Simulation summary

At the rev-vdW-DF2 level, the (110) surface of InAlBi2 (I-42d) (7.0 Å film) shows an electron affinity (EA) of 4.43 eV. At the HISS level, the (110) surface of Ag2GeTe3 (Cmc21) (6.6 Å film) shows an electron affinity (EA) of 4.15 eV. At the r2SCAN+D3(BJ) level, corundum-type vanadium(III) oxide (10-11) (6.0 Å film) shows an electron affinity (EA) of 4.11 eV. At the r²SCAN level, V2BiYO8 (1 0 0) (I-4m2) (3.6 Å film) shows an electron affinity (EA) of 3.74 eV.